Computed values

Calculations on an O vacancy with added H near the interface of amorphous SiO2 on monolayer MoS2 (1.8 Å into the amorphous SiO2 from interface 1) with r²SCAN+rVV10 (remark: one site in one model; includes a wider rearrangement of the stack; the same calculation in HSE06 missed its lab check) yield an ε(+1/0) − E_VBM (monolayer MoS2) of 1.34 eV.
With HSE, we obtain for Os on Al's site in wurtzite AlN (P63mc) (charge +3, spin 1, about C3v symmetry) a net unpaired spin on all aluminum atoms combined of 0.14 electrons, a net unpaired spin on all nitrogen atoms combined of 0.69 electrons and a net unpaired spin on all osmium atoms combined of 1.16 electrons.
With PBEsol on r²SCAN+rVV10 geometries, we obtain for an unsupported (111) nanosheet comprising 6 cationic layers of m-ZrO2 (P21/c) (bare, doped with 1 La for Zr and 1 interstitial H per 49 Å² cell, dopants in the middle layers) (remark: not checked against measurements) a dopant solution energy (H2O and hexagonal La2O3 consumed, monoclinic ZrO2 formed) of 0.639 eV per La and an abs. change in face-to-face E_vac offset (doped vs. undoped) of 0.03 eV.
With r²SCAN on r²SCAN+rVV10 geometries, we obtain for a surface Hf atom (bonded to 6 O, and to O of the adsorbate; 1.8 Å below the adsorbate-free surface's top heavy atom; one of 2 alike) beside the adsorbed product of the step O-Hf(OtBu)3* + H2O → O-Hf(OH)(OtBu)2* + tBuOH (earlier: Hf(OtBu)4 binds at O-H and loses OtBu as tBuOH) on hydroxylated monoclinic HfO2 (-111) facet with 2.3 terminal OH and 2.3 μ-OH groups per nm² (at a coverage of 0.76/nm²) (remark: the product may have lower forms) a Bader effective charge of hafnium in the ground state of 2.67 e and a Bader charge of Hf with the core hole (hole charge included) of 2.81 e.
With rev-vdW-DF2, we obtain for a bilayer of HfSSe (S-Hf-Se from the bottom) on HfSSe (Se-Hf-S from the bottom) in AcB BaC stacking (stacking order: bottom → top, anions: uppercase) (remark: not checked against measurements; sensitive to the choice of valence shells) a total energy minus that of the AcB CbA stacking of 48.57 meV per unit cell and an interlayer distance between facing atomic planes of 3.491 Å.
With DD-PBE0 on r²SCAN geometries, we obtain for interstitial Zn in amorphous Na2Si2O5 (ε_F = E_g/2, referenced to the VBM) (remark: not checked against measurements; a learned potential made the glass) a most stable charge state of 2 e.
With LAK on r²SCAN geometries, we obtain for an In atom (bonded to 6 O; 3.80 Å from the defect) at interstitial H (charge -1; as H on metal; nearest metals Zn at 1.6 Å, Zn at 2.2 Å, Zn at 2.7 Å, In at 2.8 Å and Zn at 3.0 Å) in amorphous In-Zn mixed oxide with a molar In-to-Zn ratio of 2:1 (remark: such values missed their lab check, which had only other elements; a learned potential made the glass; usually not the lowest form at this charge; includes a lasting rearrangement of the glass) a ¹¹⁵In NQCC (C_Q) of 134 MHz.
Calculations on Ag on the Sc site in cubic scandia (lattice site of multiplicity 8 and Wyckoff letter a, bonded to 6 O, bond lengths averaging 2.12 Å) with DD-RSH-CAM yield a most positive stable charge state of 2 e and a lowest stable defect charge state of -2 e.
With r²SCAN on HSE06 geometries, we obtain for vanadium on the Ti site in tetragonal STO (No. 140) (charge 0, spin 1/2, about C1 symmetry, nucleus: Ti with 6 O at 1.87 to 2.05 Å, 3.87 Å from the atom with the most spin, mean of 2 alike) (remark: some of the distortion may be the host's own) a N↑ − N↓ in the atom's Voronoi cell of 0.018 electrons.
Calculations on the reaction N(surface) + 3 HBr(g) → 3 Br(surface) + NH3(g) on rearranged form of bare β-Si3N4(0001), after replacing 1.3 N per nm² by 3 Br each (1.50 nm² cell) with rev-vdW-DF2//r²SCAN+rVV10 (remark: not checked against measurements; a rebuilt layer, which a real surface needn't reach; its edge-sharing tetrahedra may be unusually reactive) yield an average reaction energy from zero to this coverage of -6.54 eV and a mean reaction energy between 0.7 nm⁻² and this coverage of -7.34 eV.
With DD-PBE0 on HSE06 geometries, we obtain for Mn on the Mg site in rock-salt magnesia (charge 0, spin 5/2, about Oh symmetry, nucleus: Mg with 6 O at 2.06 to 2.11 Å, 4.22 Å from the atom with the most spin, mean of 6 alike) (remark: the isotropic part lacks core polarization) an isotropic part of the ²⁵Mg hyperfine tensor of -0.36 MHz and an anisotropic ²⁵Mg hyperfine coupling constant b (A∥ = a + 2b) of -0.09 MHz.
With r²SCAN+rVV10, we obtain for the etch step F2(g) → F (on 1 In and 1 O) + F (on 2 In), with the surface's In-O parted (F2 breaking its F-F bond) on clean bixbyite-type In2O3(111) (supercell cross-section 1.78 nm²) a ZPE correction to the reactant adsorption energy of 0.02 eV and a zero-point energy correction to the reaction energy relative to the separated reactants of 0.03 eV.
Calculations on the band of the skeletal bend at N bonded to two C and Hf (mixed with the rock of CH3 bonded to C; the highest in wavenumber of 3 such; one mode per cell) at the reacting site after the step O-H* + Hf(NEt2)4 → O-Hf(NEt2)3* + HNEt2 on α-cristobalite SiO2(101) with 4.9 single silanols per nm² (1.6 nm² cell) with r²SCAN+rVV10 (remark: not checked against measurements; the product may have lower forms) yield an infrared band strength per cell for out-of-plane polarisation of 3.1 km/mol.
With transition-state theory on ωB97M-V//r²SCAN+rVV10 with a CCSD(T) cluster correction, we obtain for the reaction SiH3CH3(g) + H* → SiH2CH3* + H2(g) (exchange with a surface group; the two bonds swap partners) at a surface Si atom on hydrogen-passivated silicon (111) surface (periodic surface cell, 1.15 nm²) (remark: not checked against measurements) a log10 of the reaction rate per free site in s⁻¹ from the gas at 1 Torr and 400 °C of -16.8, a log10 of the reaction rate per free site in s⁻¹ from the gas at 1 Torr and 600 °C of -12.2, a log10 of the reaction rate per free site in s⁻¹ from the gas at 1 Torr and 800 °C of -9.4, a log10 of the reaction rate per free site in s⁻¹ from the gas at 1 Torr and 1000 °C of -7.3 and a log10 of the rate coefficient in s⁻¹ for crossing the barrier out of the adsorbed state at 400 °C of -8.4.
With r²SCAN+rVV10//rev-vdW-DF2, we obtain for SiHCl3 adsorbed on Si-terminated CoSi2(111) precovered with 1.3 iPr-amd per nm² (1.49 nm² cell, iPr-amd: N,N'-diisopropylacetamidinate) (remark: the same calculation in rev-vdW-DF2 missed its lab check on clean surfaces; the clean surface's cell may differ in width) an E_ads − E_ads(clean surface), positive if weaker of -0.02 eV.
Calculations on the cleavage of AlH2(CH3)* into AlH(CH3)* and H* on Al/Cu-terminated η2-CuAl(001) (setting with b shortest and a longest) with RPBE//rev-vdW-DF2 yield an E_a from the adsorbed reactant of 0.64 eV and a transition-state energy referenced to the vapour-phase reactant of -1.08 eV.
Calculations on the Cu-B pair (Cu on Ru's site and interstitial B) in Ru (P63/mmc) (96-site supercell, 4.49 Å apart, sharing 1 host neighbour, B beside 6 Ru) with r²SCAN yield a shortest boron-ruthenium distance of 2.00 Å.
Calculations on interstitial C paired with V substituting for Cu in Cu (copper) (No. 225) (108-site supercell, pair separation 3.06 Å, 3 common host neighbors, C coordinated by 6 Cu) with r²SCAN (remark: not checked against measurements) yield a binding energy (positive for attraction) of 0.048 eV.
Calculations on the H2SO5-driven aqueous oxidation of the Si-C bond of the cluster Si(OH)2F-CH2SiH3, modelling SiC or SiCO (3 more explicit waters, c(etchant) = 1 mol/L, etchant preassembled, oxidation in multiple steps) with ωB97M-V/C-PCM//B3LYP-D4 (remark: this method missed its lab check) yield a Gibbs free energy of the reactant complex relative to the separated reactants at 25 °C of 19.9 kJ/mol, a G(TS1) − G(separated reactants) for Si–O bond formation with H transfer at 25 °C of 74.1 kJ/mol, a ΔG(INT) vs. separated reactants (adduct, 25 °C) of 68.9 kJ/mol and a ΔG of the product complex vs. separated reactants (25 °C) of -296.4 kJ/mol.
With B3LYP-D4/C-PCM, we obtain for the third transition state in the aqueous cleavage of the Hf-O bond of Hf(OH)3-OY(OH)2(H2O) (a cluster model of doped or mixed HfO2) by HF with H3O⁺ (3 further explicit waters, etchant at 1 mol/L, its parts already together, a path on which the metal first binds the new group; at this point: Hf-O breaks) an imaginary frequency magnitude of 32 cm^-1.
Calculations on a complex of Zr on the Y site and Zr on the Y site in bixbyite yttria (minimum-energy configuration at every charge state) with DD-r²SCAN (remark: the pair may not be bound; not checked against measurements) yield a defect relaxation volume in charge state +2 at E_F = E_VBM of -14.0 Å3, a defect relaxation volume in charge state +2 at E_F = E_CBM of -4.6 Å3, a lowest (most negative or least positive) strain derivative of the formation energy among defect orientations, (001) biaxial tension, charge state +2, Fermi level at the valence band maximum of 131 meV/%, an upper bound over defect orientations of the formation energy change per unit tensile biaxial strain in the (001) plane, charge +2, Fermi level at VBM of 140 meV/%, a strain sensitivity of the defect formation energy under [110] uniaxial tensile stress, signed minimum over orientations (q = +2, Fermi level at VBM) of 38 meV/% and a strain coefficient of the formation energy (tension positive) for uniaxial loading along [110] with free lateral relaxation, most positive over orientations, charge +2, Fermi level at E_V of 68 meV/%.
Calculations on Pb on the Ga site in wurtzite gallium(III) nitride (charge state -1, free-carrier scattering neglected, defect concentration 1 × 10²⁰ cm⁻³, directionally averaged) with HSE06 (partly with r²SCAN force constants) + T-matrix and Boltzmann transport (remark: the same calculation in r2SCAN missed its lab check on dopants that give free carriers; the defect's scattering is probably a little low) yield a phonon thermal conductivity at 200 K of 102 W/m-K, a phonon thermal conductivity at 400 K of 63.5 W/m-K and a phonon thermal conductivity at 600 K of 48.5 W/m-K.
With r²SCAN, we obtain for an O atom (bonded to 2 In and 1 Ga at 1.82 to 2.12 Å) in amorphous In-Ga mixed oxide with a molar In-to-Ga ratio of 1:1 (pristine structure from quench run 5) (remark: such values missed their lab check; a learned potential made the glass) a ¹⁷O NMR quadrupolar coupling parameter C_Q of 4.46 MHz and a quadrupolar asymmetry parameter η_Q of 0.73.
With HISS + one-dimensional multiphonon theory with HSE06 coupling, we obtain for a complex of F on the O site and the Ga vacancy in monoclinic gallium(III) oxide (with the Ga site 4-coordinated by O (⟨d⟩ = 1.84 Å) and the O site 3-coordinated by Ga (⟨d⟩ = 1.91 Å), net spin moment 3 μ_B at q = +1, 2 μ_B at q = 0, q = 0 metastable) (remark: the spin is unsure; from an extrapolated curve; other routes probably dominate; such values missed their lab check badly, and real capture can be far faster) a direct nonradiative multiphonon electron capture cross section at T = 300 K, initial charge state +1 of 2.1e-22 cm².